DFT results

Q: What does r²SCAN+rVV10 and r²SCAN give for BaB2Se4 in Cc, monoclinic (remark: signs depend on the cell's orientation)?
A: The piezoelectric coefficient e31 is 0.09 C/m2, the piezoelectric coefficient e32 is -0.12 C/m2, the piezoelectric coefficient e33 is 0.33 C/m2 and the piezoelectric coefficient e35 is 0.14 C/m2.

Q: What does r2SCAN meta-GGA give for MgZn2WO6 in R3 (remark: signs depend on the cell's orientation)?
A: The piezoelectric coefficient e11 is -0.40 C/m2, the piezoelectric coefficient e14 is 0.06 C/m2, the piezoelectric coefficient e15 is -0.68 C/m2, the piezoelectric coefficient e22 is -0.04 C/m2, the piezoelectric coefficient e31 is 0.39 C/m2 and the piezoelectric coefficient e33 is -1.68 C/m2.

Q: What does r²SCAN+rVV10 and r²SCAN give for SnAg2SrSe2S2 in C2, monoclinic (remark: signs depend on the cell's orientation)?
A: The piezoelectric coefficient e14 is -0.15 C/m2, the piezoelectric coefficient e16 is 0.13 C/m2, the piezoelectric coefficient e21 is 0.07 C/m2, the piezoelectric coefficient e22 is 0.19 C/m2, the piezoelectric coefficient e23 is 0.21 C/m2 and the piezoelectric coefficient e25 is -0.33 C/m2.

Task: estimate the r²SCAN+rVV10 and r²SCAN result for Ba4OBr6 in P63mc (remark: signs depend on the cell's orientation).
Answer: piezoelectric coefficient e15 0.02 C/m2, piezoelectric coefficient e31 0.07 C/m2 and piezoelectric coefficient e33 -0.26 C/m2

Task: estimate the r2SCAN meta-GGA result for LaAsS3 in Pna21, orthorhombic (remark: signs depend on the cell's orientation).
Answer: piezoelectric coefficient e15 -0.30 C/m2, piezoelectric coefficient e24 -0.42 C/m2, piezoelectric coefficient e31 0.19 C/m2, piezoelectric coefficient e32 -0.20 C/m2 and piezoelectric coefficient e33 -0.22 C/m2

Q: What does r2SCAN meta-GGA give for In2ZnCu2S5 in Cm, monoclinic (remark: signs depend on the cell's orientation)?
A: The piezoelectric coefficient e31 is 0.15 C/m2, the piezoelectric coefficient e32 is -0.14 C/m2, the piezoelectric coefficient e33 is 0.04 C/m2 and the piezoelectric coefficient e35 is 0.08 C/m2.

Q: What does r2SCAN meta-GGA give for BaMo2O11Se2 in Cmc21, orthorhombic (remark: signs depend on the cell's orientation)?
A: The piezoelectric coefficient e15 is 0.31 C/m2, the piezoelectric coefficient e24 is -0.27 C/m2, the piezoelectric coefficient e31 is -0.21 C/m2, the piezoelectric coefficient e32 is -0.26 C/m2 and the piezoelectric coefficient e33 is -0.12 C/m2.

Q: What does r2SCAN meta-GGA give for TiGeO4 in I-4m2, tetragonal (remark: signs depend on the cell's orientation)?
A: The piezoelectric coefficient e15 is -0.15 C/m2 and the piezoelectric coefficient e31 is -0.68 C/m2.

Q: What does r²SCAN+U and HSE06 give for SnFeMgLaO6 in Pc, monoclinic (remark: signs depend on the cell's orientation)?
A: The piezoelectric coefficient e11 is 0.47 C/m2, the piezoelectric coefficient e12 is -0.32 C/m2, the piezoelectric coefficient e13 is -0.55 C/m2, the piezoelectric coefficient e15 is -0.11 C/m2, the piezoelectric coefficient e24 is -0.18 C/m2 and the piezoelectric coefficient e26 is -0.26 C/m2.

Task: estimate the r2SCAN meta-GGA result for Ti2ZrO6 in P1, triclinic (remark: signs depend on the cell's orientation).
Answer: piezoelectric coefficient e31 -0.05 C/m2, piezoelectric coefficient e32 0.15 C/m2, piezoelectric coefficient e33 -0.05 C/m2, piezoelectric coefficient e34 0.09 C/m2, piezoelectric coefficient e35 -0.14 C/m2 and piezoelectric coefficient e36 0.06 C/m2

Q: What does r²SCAN+rVV10 and r²SCAN give for K2S2 in P-62m (remark: signs depend on the cell's orientation)?
A: The piezoelectric coefficient e11 is -0.05 C/m2.

Q: What does r²SCAN+rVV10 and r²SCAN give for Cs3BiO3 in P213 (remark: signs depend on the cell's orientation)?
A: The piezoelectric coefficient e14 is 0.08 C/m2.

Q: What does r2SCAN meta-GGA give for NbO2F in Cc, monoclinic (remark: signs depend on the cell's orientation)?
A: The piezoelectric coefficient e31 is -0.30 C/m2, the piezoelectric coefficient e32 is 0.33 C/m2, the piezoelectric coefficient e33 is -1.34 C/m2 and the piezoelectric coefficient e35 is -1.15 C/m2.

Task: estimate the r2SCAN meta-GGA result for ordered CdSiAs1.5P0.5 in C2, monoclinic (remark: signs depend on the cell's orientation).
Answer: piezoelectric coefficient e14 0.12 C/m2, piezoelectric coefficient e16 0.01 C/m2, piezoelectric coefficient e21 0.12 C/m2, piezoelectric coefficient e22 -0.03 C/m2, piezoelectric coefficient e23 -0.15 C/m2 and piezoelectric coefficient e25 -0.07 C/m2

Q: What does r²SCAN and PBEsol+U give for MnZn4Se5 in Cm, monoclinic (remark: signs depend on the cell's orientation)?
A: The piezoelectric coefficient e11 is 0.03 C/m2, the piezoelectric coefficient e12 is 0.00 C/m2, the piezoelectric coefficient e13 is -0.02 C/m2, the piezoelectric coefficient e15 is 0.01 C/m2, the piezoelectric coefficient e24 is -0.03 C/m2 and the piezoelectric coefficient e26 is -0.01 C/m2.

Q: What does r2SCAN meta-GGA give for Ga2Bi2BaO7 in C2, monoclinic (remark: signs depend on the cell's orientation)?
A: The piezoelectric coefficient e34 is 0.16 C/m2 and the piezoelectric coefficient e36 is 0.09 C/m2.

Task: estimate the r2SCAN meta-GGA result for ZrCaGe2O7 in C2, monoclinic (remark: signs depend on the cell's orientation).
Answer: piezoelectric coefficient e14 1.61 C/m2, piezoelectric coefficient e16 0.06 C/m2, piezoelectric coefficient e21 -0.06 C/m2, piezoelectric coefficient e22 -0.26 C/m2, piezoelectric coefficient e23 -0.36 C/m2 and piezoelectric coefficient e25 0.10 C/m2

Task: estimate the r²SCAN+rVV10 and r²SCAN result for InPSeS3 in P1, triclinic (remark: signs depend on the cell's orientation).
Answer: piezoelectric coefficient e21 0.05 C/m2, piezoelectric coefficient e22 0.04 C/m2, piezoelectric coefficient e23 0.04 C/m2, piezoelectric coefficient e24 0.08 C/m2, piezoelectric coefficient e25 -0.02 C/m2 and piezoelectric coefficient e26 0.02 C/m2

Q: What does r2SCAN meta-GGA give for MoZn2MgN4 in I-42m, tetragonal (remark: signs depend on the cell's orientation)?
A: The piezoelectric coefficient e14 is -0.24 C/m2 and the piezoelectric coefficient e36 is -0.57 C/m2.

Q: What does r²SCAN+rVV10 and r²SCAN give for SnSb2Se5 in P1 (remark: signs depend on the cell's orientation)?
A: The piezoelectric coefficient e21 is 0.03 C/m2, the piezoelectric coefficient e22 is 0.09 C/m2, the piezoelectric coefficient e23 is -0.09 C/m2, the piezoelectric coefficient e24 is 0.18 C/m2, the piezoelectric coefficient e25 is 0.11 C/m2 and the piezoelectric coefficient e26 is -0.09 C/m2.

Q: What does r2SCAN meta-GGA give for ordered Mg0.125Zn0.875O in Cm, monoclinic (remark: signs depend on the cell's orientation)?
A: The piezoelectric coefficient e31 is 0.00 C/m2, the piezoelectric coefficient e32 is -0.01 C/m2, the piezoelectric coefficient e33 is 0.01 C/m2 and the piezoelectric coefficient e35 is -0.49 C/m2.

Task: estimate the r²SCAN+rVV10 and PBEsol+U result for Ga2MnTeSe3 in P1, triclinic (remark: signs depend on the cell's orientation).
Answer: piezoelectric coefficient e31 -0.01 C/m2, piezoelectric coefficient e32 -0.03 C/m2, piezoelectric coefficient e33 0.02 C/m2, piezoelectric coefficient e34 0.00 C/m2, piezoelectric coefficient e35 0.04 C/m2 and piezoelectric coefficient e36 -0.11 C/m2

Task: estimate the r²SCAN+U and PBEsol+U result for V3S5 in P1, triclinic (remark: signs depend on the cell's orientation).
Answer: piezoelectric coefficient e21 -0.08 C/m2, piezoelectric coefficient e22 -0.75 C/m2, piezoelectric coefficient e23 0.23 C/m2, piezoelectric coefficient e24 0.11 C/m2, piezoelectric coefficient e25 -0.11 C/m2 and piezoelectric coefficient e26 -0.09 C/m2

Task: estimate the r²SCAN and PBEsol+U result for wurtz-kesterite SnCoLi2S4 (remark: signs depend on the cell's orientation).
Answer: piezoelectric coefficient e11 -0.22 C/m2, piezoelectric coefficient e12 0.13 C/m2, piezoelectric coefficient e13 0.13 C/m2, piezoelectric coefficient e15 0.05 C/m2, piezoelectric coefficient e24 -0.06 C/m2 and piezoelectric coefficient e26 0.10 C/m2

Task: estimate the r²SCAN+rVV10 and r²SCAN result for ordered MgTe0.25Se0.5S0.25 in P-4m2, tetragonal (remark: signs depend on the cell's orientation).
Answer: piezoelectric coefficient e15 0.23 C/m2 and piezoelectric coefficient e31 0.27 C/m2

Q: What does r2SCAN meta-GGA give for NbAlO4 in Pnc2, orthorhombic (remark: signs depend on the cell's orientation)?
A: The piezoelectric coefficient e15 is -1.30 C/m2, the piezoelectric coefficient e24 is 1.53 C/m2, the piezoelectric coefficient e31 is -0.12 C/m2, the piezoelectric coefficient e32 is 0.43 C/m2 and the piezoelectric coefficient e33 is -0.53 C/m2.

Task: estimate the r²SCAN+rVV10 and r²SCAN result for SnAg2BaTeSe3 in P1, triclinic (remark: signs depend on the cell's orientation).
Answer: piezoelectric coefficient e31 -0.02 C/m2, piezoelectric coefficient e32 -0.21 C/m2, piezoelectric coefficient e33 -0.03 C/m2, piezoelectric coefficient e34 -0.16 C/m2, piezoelectric coefficient e35 0.07 C/m2 and piezoelectric coefficient e36 -0.13 C/m2

Task: estimate the r²SCAN+rVV10 and r²SCAN result for SnAg2BaTeS3 in P1, triclinic (remark: signs depend on the cell's orientation).
Answer: piezoelectric coefficient e11 -0.49 C/m2, piezoelectric coefficient e12 -0.09 C/m2, piezoelectric coefficient e13 -0.25 C/m2, piezoelectric coefficient e14 0.10 C/m2, piezoelectric coefficient e15 0.04 C/m2 and piezoelectric coefficient e16 0.07 C/m2

Q: What does r²SCAN+U and HSE06 give for Mn3TeO8 in P1 (remark: signs depend on the cell's orientation)?
A: The piezoelectric coefficient e11 is 0.10 C/m2, the piezoelectric coefficient e12 is 0.10 C/m2, the piezoelectric coefficient e13 is 0.07 C/m2, the piezoelectric coefficient e14 is -0.04 C/m2, the piezoelectric coefficient e15 is 0.11 C/m2 and the piezoelectric coefficient e16 is 0.10 C/m2.

Task: estimate the r²SCAN+U and HSE06 result for RhCoSrO6 in P1, triclinic (remark: signs depend on the cell's orientation).
Answer: piezoelectric coefficient e21 -0.01 C/m2, piezoelectric coefficient e22 -0.12 C/m2, piezoelectric coefficient e23 -0.05 C/m2, piezoelectric coefficient e24 0.01 C/m2, piezoelectric coefficient e25 0.20 C/m2 and piezoelectric coefficient e26 0.08 C/m2

Task: estimate the r2SCAN meta-GGA result for IrMnTiGe in F-43m, cubic (remark: signs depend on the cell's orientation).
Answer: piezoelectric coefficient e14 -0.54 C/m2

Q: What does PBEsol+U give for BaV3(BO3)4 in P1 (remark: signs depend on the cell's orientation)?
A: The piezoelectric coefficient e11 is -0.46 C/m2, the piezoelectric coefficient e12 is -0.53 C/m2, the piezoelectric coefficient e13 is -0.44 C/m2, the piezoelectric coefficient e14 is 0.03 C/m2, the piezoelectric coefficient e15 is 0.16 C/m2 and the piezoelectric coefficient e16 is -0.32 C/m2.